DFT results

- CoAu5 in No. 65: r²SCAN (remark: not the ground state) density ρ 17.25 g/cm3, avg. NN distance rNN 2.799 Å, cell length a 3.874 Å, length of lattice vector b 12.47 Å, c-axis length 4.159 Å, average nearest-neighbor distance at the 12-coordinate Au site 2.881 Å
- IrInS in No. 31: DD-PBE0 calculated minimum vertical band gap 0.955 eV
- PtCuPTe2 in No. 36: HSE average volume per atom 21 Å3/atom
- AlTiZnGa in Pmmm: PET-MAD-S 1.6 (machine-learned potential) ΔHf -0.4 eV/atom
- AuB in P4/nmm, on the lattice of IrB: HSE (remark: doubtful) avg. Fermi velocity vF 7.676 10⁵ m/s
- Au2SiSe3 in No. 36: HSE06+D3 calculated energy band gap 2.0 eV
- Pb5SSe2Te2 in No. 160: MACE-MPA-0 (machine-learned potential) (remark: without LO-TO splitting) top zone-centre optical mode 211 cm⁻¹
- Zn2SeS in P-4m2: rSCAN (remark: doubtful: it includes the strain energy of another functional's geometry) ΔE_mix vs. F-43m ZnS and F-43m ZnSe 10.33 meV per atom